Simulation summary

Crystal  System  Functional  Remark  C-H distance in the transition state (breaking bond) [Å]  Magnitude of the transition state's imaginary frequency (rigid slab) [cm-1]  Net Bader charge on the adsorbate in the transition state [e]  Zero-point correction to the forward barrier [eV]
hydrogen transfer from adsorbed CH₃C(CH₃)CH₃ to the N-terminated ε-TaN(10-11) surface to form adsorbed CH₃C(CH₂)CH₃  -  rev-vdW-DF2  -  1.47  703  -0.47  -0.09
HCN* decomposition to CN* + H* on the Si termination of C49-TiSi₂(021) in the a < c < b cell setting  -  rev-vdW-DF2  -  1.59  917  -2.25  -0.16
surface reaction CH₄(a) → CH₃(a) + H(a) on Ir(111) at a pre-existing CH₃ coverage of 7.8 nm⁻²  slab cell with a surface area of 1.03 nm²  rev-vdW-DF2  the barrier may be too high, as the path starts above the reactants' lowest state  1.52  864  0.05  -0.05
loss of one H atom from adsorbed CH₃CH₂CH₂CH₂ to the Rh(111) surface, leaving CH₃CH₂CHCH₂* and H*  -  rev-vdW-DF2  -  1.48  817  -0.06  -0.14
the reaction CH3CH2C(O)CHCCHC* → CH3CHC(O)CHCCHC* + H* on Ru(0001)  -  rev-vdW-DF2  -  1.50  897  -1.32  -0.15
HCO(a) → CO(a) + H(a) on the Si-terminated (10-12) face of TaSi₂  -  rev-vdW-DF2  the surface itself rearranges  1.67  903  -1.50  -0.15
the reaction CH2CH* → C2H2* + H* on Al/Ni-terminated NiAl(110)  -  rev-vdW-DF2  -  1.66  736  -1.34  -0.13
CH₂CH(a) → CH₂C(a) + H(a) on the Si-terminated (111) face of CoSi₂  -  rev-vdW-DF2  -  1.64  577  -1.01  -0.17
the reaction Ni(acac)* → Ni(CH3C(O)CHC(CH2)O)* + H* on Ni/Si-terminated NiSi(010) (axes b < a < c)  acac: acetylacetonate  rev-vdW-DF2  -  1.54  904  -1.47  -0.13
hydrogen transfer from adsorbed Ti(CH₃)₂ to the Si-terminated TiSi(210) surface (b < c < a setting) to form adsorbed Ti(CH₂)(CH₃)  -  rev-vdW-DF2  -  1.76  901  -0.33  -0.16
elementary step CH₃CH₂CH₂CH₂* → CH₃CH₂CH₂CH* + H* on the Al-terminated (110) surface of γ-TiAl  -  rev-vdW-DF2  -  1.51  1011  -1.52  -0.19
reaction Ir(acac)2* → Ir(CH3C(O)CHC(CH2)O)(acac)* + H* on Al/Ir-terminated IrAl(110)  acac: acetylacetonate  rev-vdW-DF2  -  1.49  813  -1.95  -0.16